With r2SCAN, we obtain for Ruddlesden-Popper Al2La2SrO7 (remark: without LO-TO splitting) a highest Γ-point phonon frequency of 759 cm^-1.

With r2SCAN, we obtain for Zr3BiF15 in R3m, rhombohedral an atomic volume of 14.1 Å³ per atom.

With PBEsol, we obtain for Pb2In2Sr in I4/mmm, tetragonal (wavelength: 300, thickness: 10) a lowest principal plasma energy of 4.35 eV, a reflectivity at 300 nm of 73 %, a plasmonic figure of merit −ε′/ε″ at 300 nm of 1.65, a L* value of 84, a colour coordinate a* of 1 and a b* of -4.

Calculations on InRb3O3 in P63/m, hexagonal with r2SCAN+rVV10 yield an enthalpy of formation of -1.42 eV atom⁻¹.

Calculations on ScHgCsSe3 in Cmcm, orthorhombic with r2SCAN yield an enthalpy of formation of -1.31 eV atom⁻¹.

Calculations on sodium orthotantalate in C2/m, monoclinic with HSE06 yield a net spin moment of 0.00 Bohr magnetons per atom.

With HSE06, we obtain for calcium chloride in Pa-3, cubic a theoretical lowest direct bandgap of 6.89 eV. Experiment gives CaCl2 (Pnnm) a band gap of 10.5 eV (single crystal, XPS and quantum yield).

Calculations on potassium aluminate in I-42d, tetragonal with r2SCAN yield a total (electronic + ionic) dielectric constant of 8.1.

Calculations on Ag2Mg2CaGe3 in P-4m2, tetragonal with r2SCAN yield an atomic volume of 20.7 Å³ per atom.

With r2SCAN+rVV10, we obtain for CaMnHgP2 in P21/m a density of 5.74 g cm⁻³ and a cohesive energy of 3.42 eV atom⁻¹.

Calculations on LaIr2B2 in Fddd with r2SCAN+rVV10, from the Fermi surface yield a mean intraband plasma frequency of 3.70 eV.

Calculations on tungsten thiotetrabromide in I4, tetragonal with HSE06 yield a theoretical band-gap energy of 2.21 eV.